crystal & space group & case & functional & remark & result \\
\hline
CoAl & Pm-3m & Cl trapped at a vacancy of Al, Cl next to 8 Co and 1 Al & DFT (r2SCAN) & run without spin, though r2SCAN would give the crystal moments & Cl Bader charge -0.72 e; V$_{Bader}$(Cl) 13.6 Å³ \\
bare wz-ZnO(10$\bar{1}$0) & - & reaction ZnCl2(CO)2* + 2 H* (on O) → Zn vacancy holding 2 H + ZnCl2(CO)2(g) at a top Zn atom (originally bonded to 3 O), 1.34 nm² slab cell & rev-vdW-DF2//r²SCAN+rVV10 & not checked against measurements; a state may be metastable & energy to desorb the etch product 2.72 eV \\
ligand dissociation over Si-terminated Mo$_5$Si$_3$(110) (*Mo((CH$_3$)$_3$CN) → *Mo + *(CH$_3$)$_3$CN) & - & - & RPBE//rev-vdW-DF2 & this method puts whole depositions too far uphill & energy of reaction with all species adsorbed separately 0.42 eV \\
adsorbate-free Ir(111) & - & C atom (in C14H17Ru; bonded to H, 2 C and Ru; one of 7 alike) of the adsorbed product of the step Ru(EtCp)2 → C14H17Ru* + H* (Ru(EtCp)2 dissociates at a C-H bond of an ethyl's CH3), surface concentration Γ = 0.98 nm⁻² & r²SCAN ΔSCF on r²SCAN+rVV10 geometries & its lab check passed, but had no case like this; the product may have lower forms; a charge-transfer final state, so the main line may lie higher & C 1s XPS peak position on a Fermi-referenced binding-energy scale calibrated with one measured line 284.69 eV \\
Co monomer on Mo(110) with a quarter of the first-layer atoms replaced by Sn & - & - & r²SCAN+rVV10 & the added element's arrangement is assumed & adatom–Mo bond length (shortest) at the most stable site 2.47 Å; z$_{ad}$ − z$_{top}$(clean) at the lowest-energy site 1.22 Å; Bader charge in the most favourable adsorption site -0.16 e; magnitude of the adatom's Hirshfeld magnetic moment (spin only) at the lowest-energy site 2.03 μ_B \\
amorphous InGaZnO_x (In/Ga/Zn molar ratio 4/2/3) & - & H atom (neighbours In at 1.80 Å (which has 5 O); nearest O at 2.54 and 2.76 Å) at interstitial H (charge -1; as H on metal; nearest metals In at 1.8 Å, Zn at 2.3 Å, In at 2.8 Å, Zn at 3.0 Å and Zn at 3.1 Å) & HSE06 on r²SCAN geometries & such values missed their lab check, which had only other elements; a learned potential made the glass; usually not the lowest form at this charge & C_Q(²H) 0.046 MHz; asymmetry η$_Q$ of the quadrupole coupling tensor 0.06 \\
the reactant complex of the gas-phase ligand exchange IrCl3 + BH3 → IrHCl2 + BH2Cl & - & triplet & ωB97X-D3(BJ) & - & distance between the B and Cl atoms that become bonded in the reaction 3.07 Å; MBO of the B–Cl bond that forms in the reaction 0.06 \\
amorphous InGaZnO_x (In/Ga/Zn molar ratio 2/1/1) & - & 11 O atoms (those within 4 Å of the defect) at interstitial H (charge -1; as H on metal; nearest metals In at 1.9 Å, In at 2.0 Å, Ga at 3.2 Å, Ga at 3.3 Å and In at 3.3 Å) & DFT (r2SCAN) & not checked against measurements; a learned potential made the glass; usually not the lowest form at this charge; without the cell's charged background, about 0.2 eV higher per unit of positive charge & average initial-state O 1s core-level binding energy shift relative to the same atoms in the defect-free structure -0.10 eV \\
AlN & - & Nb substitutional on Al, at the chemical-potential limit giving the lowest formation energy, Δμ(Nb) = -0.49 eV, Δμ(Al) = -1.09 eV (elemental references) & r²SCAN with HSE06 band edges & not checked against measurements & ΔE$_f$(q = +2) with the Fermi energy at the VBM -3.10 eV; ΔE$_f$(q = +1) with the Fermi energy at the VBM -0.19 eV; ΔE$_f$(q = 0) with the Fermi energy at the VBM 3.46 eV; ΔE$_f$(q = -1) with the Fermi energy at the VBM 8.66 eV; ΔE$_f$(q = -2) with the Fermi energy at the VBM 14.26 eV; midgap formation energy 2.50 eV \\
GeSi$_3$ & No. 115 & Cd substitutional on Si, ordered alloy, host site 2g (neighbors: 2 × Si, 2 × Ge, ⟨d⟩ = 2.38 Å) & hybrid DFT (HSE06) & a charge may not be stable; may be too deep; this method missed its lab check & trap level E$_t$ − E$_v$ (-/2-) 0.74 eV; trap depth E$_c$ − E$_t$ (-/2-) 0.18 eV \\
CH3CH2CH2 adsorbed on Co/Si-terminated CoSi2(110) & - & - & rev-vdW-DF2 & - & Bader net charge Q$_{ads}$ -0.58 e; ΔΦ (after minus before adsorption) at one adsorbate per 1.21 nm² -0.43 eV; ω$_{max}$ of the adsorbate (harmonic) 3017 cm⁻¹ \\
a free-standing (100) film of 8 cation layers cut from tetragonal (P42/nmc) ZrO2 & - & indexed on a 3.6 × 3.6 × 5.2 Å cell, with 2 × (O replaced by 2 F) on each face per 37 Å² cell & r²SCAN+rVV10 & not checked against measurements; rough, as the bare film leaves this phase & E(products) − E(reactants) per O replaced by 2 F when the clean slab reacts with HF and liberates H$_2$O -2.211 eV \\
otherwise H-terminated 4H-SiC(000$\bar{1}$) with bilayer steps & - & reaction NH2* → NH* + H* (decomposition of an adsorbed fragment; the group's H moves to a surface Si atom that is two bonds from its site) at two neighbouring atoms of a step's edge (Si-NH2 and bare Si), in-plane supercell area 2.62 nm² & transition-state theory on HSE06-D3(BJ)//r²SCAN+rVV10 with a ωB97M-V cluster correction & r2SCAN+rVV10 missed its lab check on barriers & base-10 logarithm of the barrier-crossing rate constant in s⁻¹ at 1100 °C 6.5; base-10 logarithm of the barrier-crossing rate constant in s⁻¹ at 1350 °C 7.5; base-10 logarithm of the barrier-crossing rate constant in s⁻¹ at 1600 °C 8.2 \\
wz-Al$_{0.75}$Sc$_{0.25}$N with a cation-site Y concentration of 8.33% & - & (0001) thin film under -2% biaxial strain, one quasirandom Al$_{32}$Sc$_{12}$Y$_4$N$_{48}$ supercell, monodomain state & r²SCAN+rVV10 & not checked against measurements & C$_{11}$ 307 GPa; C$_{12}$ 166 GPa; C$_{13}$ 132 GPa; C$_{33}$ 262 GPa; C$_{44}$ 81 GPa \\
Hf$_{0.5}$Zr$_{0.5}$O$_2$ (polar orthorhombic Pca2₁) doped with Er on 6.25% of the cation sublattice and charge-balanced by vacancies on 1.56% of O sites & - & fully relaxed, one Hf$_{15}$Zr$_{15}$Er$_2$O$_{63}$ special quasirandom structure (SQS), single-domain, x_1 along the long axis and x_3 along P, with P referenced to fluorite & r²SCAN+rVV10 & not checked against measurements & C$_{44}$ 87 GPa; C$_{55}$ 83 GPa; C$_{66}$ 119 GPa \\
CuAl2 & I4/mcm & Ga on Al's site, rich limits set by the pure elements or spontaneous vacancies, ignoring other compounds & DFT (r2SCAN) & not checked against measurements & Ga impurity formation energy in the Cu-rich limit, referenced to bulk Ga -0.01 eV; Ga impurity formation energy in the Al-rich limit, referenced to bulk Ga 0.23 eV \\